Computed values

Formula  Symmetry  System  Method  Remark  ω_max(Γ) [1/cm]
cubic Tl3SbBr6  Fm-3m  -  WC  without LO-TO splitting  183
BiN2F5  Immm  -  PET-MAD-S 1.6+D3(BJ) (machine-learned potential)  without LO-TO splitting  2401
monoclinic IrPd3Ge4  Pm  -  SevenNet-l3i5 (machine-learned potential)  without LO-TO splitting  208
tetragonal La2CoLiC  P4/mmm  -  MACE-MPA-0 (machine-learned potential)  without LO-TO splitting  713
monoclinic Sc3Te2S2  C2/m  -  MACE-MPA-0 (machine-learned potential)  without LO-TO splitting  265
monoclinic MgZnSSe  Pm  -0.8% isotropic strain within the (001) plane  GGA-PBEsol  without LO-TO splitting  360
tetragonal ordered Ba0.25Sr0.75S  P4/mmm  -  SevenNet-l3i5 (machine-learned potential)  without LO-TO splitting  232
CdTaNi2  P4/mmm  -  HSE  without LO-TO splitting  230
rhombohedral Ba2LiO2F  R-3m  -  SevenNet-0 (machine-learned potential)  without LO-TO splitting  708
cubic Mg6TiO8  Fm-3m  -1% uniaxial deformation along [001]  CAM-B3LYP  without LO-TO splitting  704
tetragonal RbMgLiTe2  I-4m2  -  AM05  without LO-TO splitting  313
CaMoS4  I41/a  -  PET-MAD-S 1.6 (machine-learned potential)  without LO-TO splitting  484
monoclinic WTi4  C2/m  -  EAM (force field)  without LO-TO splitting  297
orthorhombic Sn2LaPt  Cmcm  -  PET-MAD-S 1.6 (machine-learned potential)  without LO-TO splitting  156
hexagonal Sc4AlC2Pb  P-6m2  -  HSE  without LO-TO splitting  570
orthorhombic CBr4N2S3  Pna21  -  PET-OMAD-S+D3(BJ) (machine-learned potential)  without LO-TO splitting  1330
tetragonal ZrPd5Zn  P4/mmm  -  HSE  without LO-TO splitting  237
rhombohedral ordered Sn0.4Ge0.6Te  R-3m  -  PET-OMat-S (machine-learned potential)  without LO-TO splitting  156
C5H5BrClN  Pca21  at 0.5 GPa  PET-OMat-S+D3(BJ) (machine-learned potential)  without LO-TO splitting  3175
hexagonal La3NiAl3Ge2  P-62m  -  MACE-MPA-0 (machine-learned potential)  without LO-TO splitting  240
PbBrCl  Cmmm  on the lattice of CaBrCl  GGA-PBEsol  without LO-TO splitting  290
monoclinic C10H2Cl2O2S2  P21/c  under an applied pressure of 8 GPa  r2SCAN+D3(BJ)  without LO-TO splitting  3321
hexagonal Hf4Si2AsS  P-6m2  -  MACE-MPA-0 (machine-learned potential)  without LO-TO splitting  366
rhombohedral PbBi2ZrO6  R3  -  MACE-MPA-0+D3(BJ) (machine-learned potential)  without LO-TO splitting  558
tetragonal La2Ni4GaAl3  P-4m2  -  GGA-PBEsol  without LO-TO splitting  326
rhombohedral MgMn4SeTe4  R3m  -  PET-OMat-S+D3(BJ) (machine-learned potential)  without LO-TO splitting  280
tetragonal C3H9In  P42/n  -  rVV10  without LO-TO splitting  3078
trigonal Zn3In3Si2TaO14  P321  -  MACE-MPA-0 (machine-learned potential)  without LO-TO splitting  966
rhombohedral AsCl3  R-3  under an applied pressure of 4 GPa  r2SCAN+D3(BJ)  without LO-TO splitting  389
triclinic CaGa2SSe3  P1  -  PET-OMat-S+D3(BJ) (machine-learned potential)  without LO-TO splitting  350
tetragonal Zn2GeSiN4  I-42m  -  PET-OMat-S (machine-learned potential)  without LO-TO splitting  758
tetragonal AuIn2AsS2  I-4m2  -  GGA-PBEsol  without LO-TO splitting  288